Calculated properties

- amorphous SiO₂ with a surface OH density of 4.1 nm⁻², band of the Si-O stretch of OH bonded to Si (mixed with the motion of the slab's own bonds; the lower in wavenumber of 2 such; one mode per cell) at the reacting site before the step O-H* + O-SiH3* → (O)2SiH2* + H2 (earlier: SiH3(NiPr2) binds at O-H and loses NiPr2 as HNiPr2), A_cell = 1.5 nm²: DFT (PBEsol) (remark: not checked against measurements; one small patch, and a learned potential made the glass) out-of-plane IR intensity per cell 38 km/mol